rutile modification of TiO2, (111) film strained 50% of the way to the lattice of SnO2, space group Cc, the ideal rutile cell's axes a ≤ b, single domain at 0 K and fixed strain by DFT (PBEsol) (remark: the same calculation in r2SCAN+rVV10 missed its lab check; the cell is polar, so this may be a frozen ferroelectric's response; undoped rutile TiO2 comes out much too soft) -> mean zero-frequency dielectric permittivity ε(0) 252, static dielectric constant perpendicular to the film 405, εs along a 134, b-axis static dielectric constant 134, c-axis static dielectric constant 488
a-InGaZnO4 at a low density of 4.75 g/cm³, O atom (bonded to 1 In and 2 Ga; 2.88 Å from the defect) at an O vacancy holding one H (charge -1; as H on metal; the missing O was bonded to 2 Ga and 1 Zn; nearest metals Zn at 1.7 Å, Ga at 1.7 Å, Ga at 2.9 Å, Ga at 3.5 Å and In at 3.8 Å) by LAK on r2SCAN geometries (remark: such values missed their lab check; a learned potential made the glass; metals trap two of the electrons, and in HSE06 such forms are almost never as stable as charge +1) -> nuclear quadrupole coupling constant C_Q of ¹⁷O 5.26 MHz
gas-phase reaction CH3C(CH2)CCH → CH2CCCH + CH3 by a collision-limit estimate on ωB97M(2)//PBE0-D3(BJ) with Lindemann falloff (remark: not checked against measurements) -> decadic logarithm of the maximum rate coefficient in s⁻¹ at 300 °C in 100 Pa of N2 -16.9
gas-phase reaction RuO4 + HOSiH2OSiH2OH → RuO3(OSiH2OSiH2OH)(OH), path: proton relay through the neighboring OH; second reactant: a molecular model of a pair of neighbouring silanols; surface modeled: silica by ωB97M-V//ωB97X-D3(BJ) -> Eckart transmission coefficient for the highest-energy transition state at 100 °C 1.5, Eckart transmission coefficient for the highest-energy transition state at 200 °C 1.3, Eckart transmission coefficient for the highest-energy transition state at 300 °C 1.2, Eckart transmission coefficient for the highest-energy transition state at 400 °C 1.1
normal O site near the interface of an amorphous Al2O3 film on amorphous In3GaZn2O8, 3.9 Å into the amorphous In3GaZn2O8 from interface 1, total charge +1, reaction: O-H → H on another O, sought towards the channel's middle by r2SCAN meta-GGA (remark: one path at one site in one model; may include a change elsewhere in the stack; the products have a lower arrangement; not checked against measurements) -> reverse activation energy 0.30 eV, energy difference between final and initial states, E_f − Ei 0.62 eV
a-TiO2 with an OH site density of 4.1 sites/nm², reaction C4H9S* + H2 → BuSH + H* at a full inhibitor layer of butanethiol (bound by BuSH + OH* → C4H9S* + H2O; 2.7 per nm²), in-plane cell area 1.46 nm² by optB88-vdW//r2SCAN+rVV10 (remark: r2SCAN+rVV10 missed its lab check on layers' densities and losses; one patch of a glass that a learned potential made) -> activation barrier from the adsorbed state 1.06 eV, transition-state energy referenced to the reactants at infinite separation 0.91 eV, energy of the adsorbed products relative to the separated reactants 0.74 eV, overall reaction energy, separated reactants to separated products 1.97 eV, energy cost of desorbing the volatile by-product 1.23 eV
titanium trialuminide (TiAl3) (I4/mmm, No. 139), bound O–vacancy pair, with the vacancy on the Al site,, energetically preferred Al site, 2 Al and 2 Ti around O, vacancy creation energy counted, O supplied by H2O giving off H2, removed Al transferred to its elemental reservoir by RPBE on rescaled r2SCAN geometries (remark: not checked against measurements) -> energy of solution ΔE_sol (ZPE not included) 1.64 eV, zero-point-corrected dissolution energy (zero-point term from r²SCAN) 1.42 eV
amorphous In-Ga-Zn oxide (In:Ga:Zn = 2:2:1), O atom (neighbours Zn at 1.95 Å (which has 4 O), Ga at 1.97 Å (6 O), Zn at 2.03 Å (4 O), In at 2.24 Å (6 O); 2.54 Å from the defect) at interstitial H (charge 0; as H on metal; nearest metals Zn at 2.0 Å, Zn at 2.1 Å, Ga at 2.8 Å, Zn at 2.9 Å and Ga at 3.0 Å) by r2SCAN meta-GGA (remark: a learned potential made the glass; this form is never the stable one in HSE06) -> Fermi contact coupling A_iso of ¹⁷O -33.0 MHz, ¹⁷O HFC tensor principal value of least magnitude -22.8 MHz, principal ¹⁷O hyperfine coupling constant of intermediate magnitude -22.9 MHz, largest-magnitude principal component of the oxygen-17 hyperfine interaction -53.3 MHz
gaseous TaI2, name: tantalum diiodide by ωB97M-V//ωB97X-D3(BJ) (remark: a ground state's spin is unsure) -> proportion of Ta 5d character in the vertically ionised molecular orbital 97 %, root-mean-square radius of the orbital emptied on vertical ionisation 1.3 Å
the reaction BHBr* → BBr* + H* on W(110) by optB88-vdW//rev-vdW-DF2 (remark: not checked against measurements) -> surface reaction energy ΔE, each adsorbate in its own cell -0.15 eV
BuNH2 adsorbed on amorphous Al2O3 with 7.2 OH per nm², undissociated, 0.90 molecules/nm² by rev-vdW-DF2//r2SCAN+rVV10 (remark: not checked against measurements; one small patch, and a learned potential made the glass; the surface is metastable, as it has a lower form) -> ΔE_ads (negative means binding) -1.57 eV
carbon (C) (Fd-3m, No. 227), vacancy–As defect pair (VC–AsC), charge +1, spin 1, about D3d symmetry, nucleus: C with 4 C at 1.54 to 1.56 Å, 2.46 Å from the atom with the most spin, mean of 6 alike by HSE06 hybrid DFT -> A_iso(¹³C) 3.60 MHz, axial component b of the carbon-13 hyperfine tensor (A∥ = a + 2b) 1.20 MHz, spin-up minus spin-down electron count in the atom's Voronoi cell 0.016 electrons, local s-channel spin population (PAW-sphere projection) 0.001 electrons, spin-up minus spin-down p occupation in the atom's PAW sphere 0.012 electrons
adsorbed HF on Al/Ir-terminated IrAl(110) by r2SCAN+rVV10//rev-vdW-DF2 (remark: the same calculation in rev-vdW-DF2 missed its lab check on binding energies) -> adsorption free energy in the harmonic approximation at 200 °C and 10 Pa 0.68 eV, adsorption free energy in the harmonic approximation at 300 °C and 10 Pa 0.88 eV, adsorption free energy in the harmonic approximation at 400 °C and 10 Pa 1.08 eV
a-InGaZnO (In:Ga:Zn = 2:1:1), O atom (bonded to 2 In and 2 Zn; 2.64 Å from the defect) at an O vacancy holding one H (charge +1; as H on metal; the missing O was bonded to 2 In, 1 Ga and 1 Zn; nearest metals In at 2.1 Å, Zn at 2.2 Å, In at 2.2 Å, Ga at 2.5 Å and Zn at 3.0 Å) by r2SCAN meta-GGA (remark: not checked against measurements; a learned potential made the glass; without the cell's charged background, about 0.2 eV higher per unit of positive charge; with the core hole its sign may differ) -> ΔEB(O 1s, initial state) with respect to the pristine-film O average -0.46 eV, initial-state oxygen 1s core-electron binding energy minus that of the same atom without the defect 0.19 eV
wurtzite CoO(0001) with 5.7 bridging OH per nm² (a model of cobalt's native oxide), reaction MoCl5 → MoCl4* + Cl* at a full inhibitor layer of butanethiol (bound by BuSH + OH* → C4H9S* + H2O; 5.7 per nm²), 1.40 nm² cell, gas at 10 Pa by transition-state theory on optB88-vdW//r2SCAN+rVV10 (remark: not checked against measurements; a higher saddle may lie on the way; a surface atom is drawn up, over an unknown barrier; from a constrained structure, not a true saddle; its electronic state is in doubt; the top may be a constrained point on the way into the layer; this method nearly closes the oxide's gap; with estimated vibrations) -> log10 k_fwd (k_fwd in s⁻¹, adsorbed reactant) at 400 °C -5.8
Si0.5Ge0.5(100)-(2×1), with one Cl on each dimer atom, etch step (*Ge)2(*SiCl)GeCl + Cl2(g) → (*Ge)2GeCl2 + *SiCl2 (Cl2 breaking the Ge-Si dimer bond), at the Ge that starts bonded to Cl at 2.16, Ge at 2.44, Ge at 2.45 and Si at 2.47 Å, whose 2.47 Å bond breaks, 1.22 nm² cell by r2SCAN+rVV10 (remark: one random arrangement of the alloy) -> ΔE_ZPE of adsorption into the pre-reaction state 0.01 eV, zero-point vibrational energy (ZPVE) contribution to the reaction energy from isolated reactants to product 0.04 eV